When Zr4HfSiN2 (space group #187) (-1.2% (0001) biaxial strain) is calculated with PBEsol, the electronic DOS in a window of about ±0.2 eV centered on the Fermi energy is 0.562 states/eV per atom, the total energy per atom referenced to zero strain is 4.414 meV atom⁻¹ and the avg. in-plane stress (+ = tension) is -3.662 GPa.
We ran vdW-DF2 on HfFe4Zn2Ge (space group #123) (remark: doubtful: it relaxed to a cell whose proportions differ from the given one's by over 8%) and found that its electronic DOS in a window of about ±0.2 eV centered on the Fermi energy is 1.105 states/eV per atom, its spin polarization P close to the Fermi level is -63.95 % and its maximum local spin moment is 1.007 μB.
When TaP (space group #63) is calculated with SCAN, the electronic DOS in a window of about ±0.2 eV centered on the Fermi energy is 0.383 states/eV per atom and the avg. Fermi velocity vF is 5.658 10⁵ m/s.
We ran optB86b-vdW on rock-salt ZrN (space group #225) ([001], [110] shear strain component = +2.25%) and found that its electronic DOS in a window of about ±0.2 eV centered on the Fermi energy is 0.332 states/eV per atom, its avg. Fermi velocity vF is 10.07 10⁵ m/s, its total energy per atom referenced to zero strain is 1.980 meV atom⁻¹ and its shear stress σs is 2.454 GPa.
We ran MVS on AsSe (space group #216) (under 4.5 GPa) and found that its electronic DOS in a window of about ±0.2 eV centered on the Fermi energy is 0.565 states/eV per atom and its avg. Fermi velocity vF is 7.952 10⁵ m/s.
When RuPt4Zn (space group #123) is calculated with PBEsol+SOC, the electronic DOS in a window of about ±0.2 eV centered on the Fermi energy is 0.831 states/eV per atom.
When MnFe2PdPt2 (space group #99) (constrained to the MnFe2PdNi2 lattice) is calculated with r2SCAN-L, the electronic DOS in a window of about ±0.2 eV centered on the Fermi energy is 0.570 states/eV per atom, the spin polarization P close to the Fermi level is -34.84 % and the maximum local spin moment is 3.662 μB.
We ran PBEsol on Co4Cu (space group #87) (constrained to the Ir4Cu lattice) and found that its electronic DOS in a window of about ±0.2 eV centered on the Fermi energy is 1.185 states/eV per atom, its spin polarization P close to the Fermi level is -72.08 % and its maximum local spin moment is 1.854 μB.
When Sn3Ge4Si3 (space group #44) (+1.5% (001) biaxial strain) is calculated with PBEsol, the electronic DOS in a window of about ±0.2 eV centered on the Fermi energy is 0.036 states/eV per atom, the total energy per atom referenced to zero strain is 3.538 meV atom⁻¹ and the avg. in-plane stress (+ = tension) is 1.536 GPa.
When AgGaSe2 (space group #156) is calculated with PBEsol, the electronic DOS in a window of about ±0.2 eV centered on the Fermi energy is 0.117 states/eV per atom.
We ran r2SCAN on Zr2InSe4 (space group #10) and found that its electronic DOS in a window of about ±0.2 eV centered on the Fermi energy is 0.380 states/eV per atom.
We ran PBEsol on NaLaTa2O6 (space group #225) and found that its electronic DOS in a window of about ±0.2 eV centered on the Fermi energy is 0.284 states/eV per atom.